Calculated properties

| crystal | symmetry | system | method | remark | result | observed |
|---|---|---|---|---|---|---|
| tetragonal CdMgSe2 | I-42d | Bi substitutional on Se, 1-in-16 replacement | DFT-PBEsol | doubtful | total spin moment m_s of the cell 1.002 μ_B; maximum local spin moment 0.307 μ_B | - |
| PbSb2O3S3 | Cm | - | LAK | - | conduction-band effective mass 0.77 m0 | - |
| zinc-blende aluminium arsenide | F-43m | (110) surface, film 10.1 angstroms in thickness | DFT-PBE | - | electron affinity χ 4.51 eV | AlAs (F-43m): electron affinity 3.5 eV (approximate value) |
| Al5PAs3Sb | R3m | (11-20) surface, 8.1 Å film | PBE+D3(BJ) | doubtful: it includes the strain energy of another functional's geometry | surface formation energy 0.86 J/m² | - |
| trigonal TiSiC2 | P3m1 | As substitutional on C (site 6 of 6), 1-in-24 replacement | DFT-PBEsol | doubtful: the moment doesn't fit the electron count, so bands are partly filled on this k-mesh | calculated max. energy gap near E_F 0.734 eV; calculated energy gap between occupied and unoccupied states 0.000 eV | - |
| lautite (CuAsS) | Pnma | (010) surface, film 5.6 angstroms in thickness | PBE+D3(BJ) | - | valence band maximum below the vacuum level 4.94 eV | - |
| TiGe2O6 | C2 | (001) surface, 17.3 Å film | DFT-PBEsol | - | electron affinity χ 4.70 eV | - |
| chalcopyrite CuInS2 | I-42d | (110) surface, 5.9 Å film | MACE-MPA-0 (machine-learned potential) | - | surface formation energy 0.41 J/m² | - |
| Hg4ZnTe5 | R3m | (11-20) surface, 6.8 Å film | DFT (LDA) | - | electron affinity χ 4.14 eV | - |
| monoclinic ZnCd4MgSe6 | Cm | neutral Mg self-interstitial, vs. pure elements, 36 atoms/cell | PBEsol+D3(BJ) | doubtful: it includes the strain energy of another functional's geometry | E_form 0.12 eV | - |
| orthorhombic WNbCsO6 | Imma | neutral Cs vacancy defect, vs. pure elements, 36 atoms/cell | DFT-PBEsol | - | E_form 5.30 eV | - |
| AlIn2Ga2P5 | I-4m2 | - | hybrid DFT (HSE06) | - | calculated energy band gap 1.87 eV | - |
| hexagonal W2VN3 | P-6m2 | neutral N vacancy defect (next to 6 W), vs. pure elements, 24 atoms/cell | PET-OMAD-S (machine-learned potential) | - | E_form 0.92 eV | - |
| tetragonal Fe2SSe | P4mm | sheet, 1 monolayer | DFT (LDA) | doubtful | workfunction 4.60 eV | - |
| scheelite SrWO4 | I41/a | (001) surface, 11.8 Å film | optB86b-vdW | - | valence band maximum below the vacuum level 7.34 eV | - |
| oP10-iron tetraboride | - | (010) surface, film 7.9 angstroms in thickness | DFT-PBEsol | - | workfunction 5.83 eV | - |
| GeSe | - | neutral Se vacancy in a sheet, 36-atom cell | DFT (r2SCAN) | - | electron affinity χ 3.67 eV | - |
| rhombohedral ZnHg4Se5 | R3m | (11-20) surface, film 4.3 angstroms in thickness | DFT-PBEsol | - | average distance from each atom to its closest neighbor 2.516 Å; separation of the film's two opposite outermost atomic planes 2.683 Å; shortest interatomic distance 2.367 Å | - |
| cubic Co4ScLa3Te4 | P-43m | - | DFT-PBEsol | doubtful: it includes the strain energy of another functional's geometry | formation energy -0.72 eV atom⁻¹ | - |
| monoclinic aluminum orthotantalate (AlTaO4) | C2/m | - | DFT-PBEsol | - | average nearest-neighbor distance around Ta (CN = 6) 2.006 Å | - |
| trigonal AlScYN3 | P3m1 | Ge substitutional on Al, 1-in-4 replacement | DFT-PBEsol | - | lattice constant a 3.168 Å; unit-cell edge length c 7.758 Å; mean dopant-site bond length (CN = 6) 2.131 Å; ΔV_atom/V_atom -0.090 % | - |
| scheelite-type zirconium(IV) silicate | - | neutral Si on the Zr site, vs. pure elements, 24 atoms/cell | DFT-PBEsol | - | E_form 6.09 eV | - |
| monoclinic Cd2ZnMg3Te6 | Cm | - | DFT-PBEsol | - | average nearest-neighbor distance around Cd (CN = 4) 2.819 Å; average nearest-neighbor distance around Zn (CN = 4) 2.647 Å | - |
| Mn3Al | Fm-3m | - | DFT (LDA) | not the ground state; doubtful: the run may have ended in a false, metastable or unconverged electronic or spin state | electronic DOS in a window of about ±0.2 eV centered on the Fermi energy 1.540 states/eV per atom; average Fermi velocity 1.727 10⁵ m/s; spin polarization near E_F 24.46 %; maximum local spin moment 0.623 μ_B | - |
| trigonal Ga3InB2P6 | P3m1 | neutral interstitial H atom, vs. pure elements, 36 atoms/cell | DFT-PBE | doubtful: it includes the strain energy of another functional's geometry | E_form 0.12 eV | - |
| trigonal platinum disulphide (PtS2) | P-3m1 | sheet, number of layers: 3 | DFT-PBEsol | doubtful: it includes the strain energy of another functional's geometry | energy of cleavage 0.10 J/m² | - |
| hexagonal SnMn3 | P6_3/mmc | - | vdW-DF-C09 | doubtful: it includes the strain energy of another functional's geometry | formation energy 0.19 eV atom⁻¹ | - |
| TiMoSi | Ima2 | Ta substituting for Mo, 12.5% Ta | DFT (r2SCAN) | - | electronic DOS in a window of about ±0.4 eV centered on the Fermi energy 0.688 states/eV per atom | - |
| tetragonal Pt5PdGeSi5 | P4mm | - | r2SCAN+D3(BJ)-ATM | - | electronic DOS in a window of about ±0.4 eV centered on the Fermi energy 0.165 states/eV per atom | - |
| orthorhombic LaScO3 | Pnma | (001) surface, 5.6 Å film | DFT-PBEsol | - | valence band maximum below the vacuum level 5.61 eV | - |
| HfZrO4 | P21/c | neutral O vacancy (next to 2 Hf and 1 Zr), 36-atom cell | DFT (LDA) | - | calculated max. energy gap near E_F 2.599 eV; calculated energy gap between occupied and unoccupied states 0.718 eV | - |
| tetragonal ZrHfBa2S6 | P4/mmm | - | SevenNet-0 (machine-learned potential) | - | volume per atom 25.6 Å³ per atom | - |